Calculated properties

BaAgBSe₃ in C2/m, #12, P = 6 GPa by HSE06 (remark: without LO-TO splitting) => highest Γ-point phonon frequency 778 cm⁻¹